Compound & Space group & Case & Method & Energy relative to the P-3m1 order with 33% unlike pairs [meV/atom] \\
\hline
Au2In6Sn & P-3m1 & P-3m1 order with 17% unlike pairs & PET-MAD-S 1.6 (machine-learned potential) & -3.648 \\